{"compound": "Cr2F5 (chromium(II,III) fluoride)", "space_group": "C2/c", "method": "r2SCAN", "Λ at κ_cum/κL = 0.5 (r2SCAN phonon BTE, 300 K) [nm]": 4.2, "4-phonon to total scattering rate ratio for heat-carrying modes (phonon BTE, r2SCAN, 300 K) [%]": 19.3, "increase in κL from natural abundance to isotopically pure at 300 K in r2SCAN [%]": 0.13}
{"compound": "Ga3OsEr", "space_group": "Pm-3m", "method": "r²SCAN, from the optical spectrum", "Drude plasma frequency [eV]": 3.62}
{"compound": "CrB-type AlHf (041) surface", "method": "r2SCAN", "E_surf [J m-2]": 2.0}
{"compound": "Ba4KO5", "space_group": "Immm", "method": "r²SCAN+rVV10", "remark": "the magnetic order is undecided", "total magnetic moment per atom [μB/atom]": 0.1}
{"compound": "NdB", "space_group": "Cmcm", "method": "anisotropic Eliashberg theory in r²SCAN", "anisotropic Eliashberg Tc (r2SCAN) [K]": 1.7}
{"compound": "Mo8W2Nb (40-3) surface", "space_group": "C2/m", "method": "r2SCAN", "work function Φ [eV]": 4.5}
{"compound": "Sc2AsSe", "space_group": "P63/mmc", "method": "G0W0@r²SCAN", "excited-electron lifetime at 2 eV from one-shot GW [fs]": 2.8, "electron inelastic mean free path λ at 2 eV in the G0W0 approximation [nm]": 0.7, "electron inelastic mean free path λ at 5 eV in the G0W0 approximation [nm]": 0.6, "hot-hole lifetime at 2 eV (G0W0) [fs]": 12.1, "hole λ_inel (2 eV, G₀W₀) [nm]": 4.6}
{"compound": "Ag2BeSnS4", "space_group": "I-4", "system": "wavelength: 248", "method": "HSE06 with independent particles", "absorption coefficient α at λ = 248 nm from the HSE06 band structure [per μm]": 35.42, "ion-clamped IPA dielectric constant computed on HSE06 bands": 5.88}
{"compound": "ilmenite sodium antimonate", "space_group": "R-3", "method": "r²SCAN+rVV10", "κL along a at 300 K (BTE, r2SCAN) [W/m-K]": 12.76, "b-axis lattice thermal conductivity at 300 K from the Boltzmann transport equation with r2SCAN [W/m-K]": 12.76, "lattice thermal conductivity along the c axis at 300 K (BTE, r2SCAN) [W/m-K]": 3.34, "Λ at κ_cum/κL = 0.5 (r2SCAN phonon BTE, 300 K) [nm]": 43.7, "direction-averaged phonon thermal conductivity of the isotopically pure crystal at 300 K from the Boltzmann transport equation with r2SCAN [W/m-K]": 9.65, "4-phonon to total scattering rate ratio for heat-carrying modes (phonon BTE, r2SCAN, 300 K) [%]": 6.8}
{"compound": "TiMnMgO4", "space_group": "P4322", "method": "r²SCAN+U with the gap of HSE06, with independent particles", "thin-film extinction coefficient (k) at λ = 365 nm": 0.37, "Re(ñ) of the film at 365 nm": 2.39}
{"compound": "CaCo2O4", "space_group": "Pnma", "method": "r2SCAN", "G [GPa]": 130, "Young modulus [GPa]": 326}
{"compound": "Ca3SnTe4", "space_group": "R-3m", "method": "HSE06", "average volume per atom [A^3/atom]": 33}
{"compound": "luzonite-type InGa3P4", "space_group": "P-43m", "method": "HSE06", "average volume per atom [A^3/atom]": 22}
{"compound": "BiSc2P", "space_group": "R-3m", "method": "r2SCAN", "density ρ [g/cm³]": 6.07, "E_hull (compound itself excluded from the hull) [meV/atom]": 46, "atomization energy per atom [eV/atom]": 4.66, "electronic density of states at the Fermi level N(EF) [per eV per atom]": 0.27}
{"compound": "In6Ba4O13", "space_group": "Iba2", "method": "r2SCAN", "bulk elastic modulus [GPa]": 114}
{"compound": "BaSb2O6 (barium antimonate)", "space_group": "P-31m", "system": "temperature: 300, mass of: Sb, mass: 180.9", "method": "Boltzmann equation in r²SCAN, with Sb's mass set to 180.9", "wave-like tunneling fraction of the lattice thermal conductivity at 300 K from the Boltzmann transport equation in r2SCAN with the mass of one element altered [%]": 1.97, "4-phonon to total scattering rate ratio τ_4ph⁻¹/τ_tot⁻¹ for heat-carrying modes with one element's mass rescaled (phonon BTE, r2SCAN, 300 K) [%]": 7.2, "phonon mean free path at 50% cumulative lattice thermal conductivity at 300 K (BTE, r2SCAN, one element's mass changed) [nm]": 32.9, "BTE-calculated LTC along the a axis at 300 K using r2SCAN with one element assigned a different mass [W/m-K]": 9.46, "phonon thermal conductivity along the b axis at T = 300 K from r²SCAN Boltzmann transport calculations with the mass of one atomic species modified [W/m-K]": 9.46, "κL along c at 300 K (r2SCAN BTE, mass of one atomic species changed) [W/m-K]": 4.00}